First-principles data

Formula & Space group & Case & measured & Functional & Remark & m$_e$* [m0] \\
\hline
TlPbI2Br & P21/m & - & - & PBEsol & - & 0.30 \\
WMoSe$_4$ & P-6m2, No. 187 & (0001) in-plane biaxial strain of +1.2% & - & GLLB-SC & - & 0.55 \\
Bi2WO6 & Aea2 & -1.6% uniaxial strain along [001] & - & PBEsol & doubtful & 1.32 \\
ZnScAlO$_4$ & Imma, No. 74 & - & - & PBEsol & - & 0.36 \\
InGa$_6$AlN$_8$ & Cm, No. 8 & uniaxially strained by -3% along [100] & - & PBEsol & - & 0.17 \\
K$_2$SbNbO$_6$ & Pmm2, No. 25 & - & - & RPBE & - & 0.25 \\
MgZn3O4 & R3m & -1.5% biaxial strain in the (10-10) plane & - & PBE & - & 0.19 \\
YScInN$_3$ & P3m1, No. 156 & - & - & PBE & - & 0.49 \\
BaHf$_2$O$_6$Sr & No. 123 & - & - & PBEsol & - & 0.46 \\
YSi$_2$NbO$_8$ & I-4, No. 82 & (100) in-plane biaxial strain of +0.75% & - & PBE & doubtful: the k-points may have missed a band edge, or a crossing of bands & 4.45 \\
KBaF3 & Pm-3m & - & - & r2SCAN & - & 0.65 \\
HfSnS$_4$ & P-3m1, No. 164 & uniaxially strained by +1.6% along [11-20] & - & optB88-vdW & - & 0.48 \\
Pb$_3$TiZr$_2$O$_9$ & Cmmm, No. 65 & at a pressure of 3 GPa & - & r2SCAN & doubtful & 0.75 \\
TiO2(B) & C2/m & +1.5% biaxial strain in the (001) plane & unstrained TiO2 (anatase, I41/amd): electron mass 1 m_e (approximate) & GFN1-xTB (tight binding) & doubtful & 2.65 \\
Sr2SeSO2 & Cc & - & - & vdW-DF-C09 & - & 0.71 \\
Cd4S3Se & Pm & - & - & PBE+D3 & - & 0.11 \\
MgZnSc$_4$O$_8$ & F-43m, No. 216 & - & - & PBE & - & 0.55 \\
Hf$_3$Si$_3$N$_8$ & Pm, No. 6 & cell parameters taken from Ge$_3$Si$_3$N$_8$ & - & GLLB-SC & doubtful & 0.92 \\
Li$_4$GeCS$_6$ & Cm, No. 8 & - & - & PBE+D3(BJ) & doubtful & 0.72 \\
Ba$_2$SrTi$_3$O$_9$ & Pm, No. 6 & (001) in-plane biaxial strain of +2.4% & - & r2SCAN+rVV10 & - & 0.69 \\
delafossite CuTaN2 & R-3m & -3% uniaxial strain along [1-100], other dimensions held & - & r2SCAN & doubtful & 0.31 \\
vacancy-ordered double perovskite cesium hafnium iodide & - & - & - & PBE & doubtful & 1.11 \\
Ca$_2$ZrTiO$_6$ & P4mm, No. 99 & - & - & PBEsol & - & 0.75 \\
magnesium metagermanate & Cm, No. 8 & uniaxially strained by +1% along [100] & - & PBEsol & doubtful: the gap is so narrow that the bands may be inverted & 0.23 \\
yttrium niobate & Cmmm, No. 65 & at a pressure of 12 GPa & - & r2SCAN & - & 0.83 \\
CrMoO6 & Amm2 & at 6 GPa & - & PBE & doubtful & 0.84 \\
Mo$_2$S$_3$Se & P2$_1$/m, No. 11 & uniaxially strained by +0.5% along [010] & - & GFN1-xTB (tight binding) & doubtful: it relaxed to a cell whose proportions differ from the given one's by over 8% & 0.84 \\
AlLiS$_{2}$ & R3m & on the lattice of LiAlSe2 & - & PBEsol & - & 0.26 \\
Ge3SSeTe & P3m1 & - & - & LDA & doubtful: the gap is so narrow that the bands may be inverted & 0.11 \\
K$_3$Cl$_2$I & P-6m2, No. 187 & at a pressure of 8 GPa & - & PBE & - & 0.46 \\
β-quartz silica & - & - & SiO2 (amorphous): electron mass 0.5 m_e (film, tunnelling effective mass, thermally grown thin oxide, Fowler-Nordheim tunnelling) & LDA & - & 0.53 \\
magnesium germanium nitride & P3m1, No. 156 & - & - & SCAN & doubtful: the gap is so narrow that the bands may be inverted & 0.11 \\